Task: estimate the r2SCAN+rVV10 result for an isolated slab with 6 metal-atom layers built from bulk ferroelectric Pca21 Hf0.5Zr0.5O2 in the (010) orientation (polar axis c, Hf and Zr in alternate planes, 2×1 cell, bare, doped with 1 Ge for Hf per 53 Å² cell, dopants in the outermost cation layer) (remark: not checked against measurements).
Answer: Ge dopant formation energy with rutile GeO2 as source and monoclinic HfO2 as sink -0.301 eV per Ge and vacuum-level step change ΔΔE_vac (doped minus undoped, dopant side minus opposite side) -0.25 eV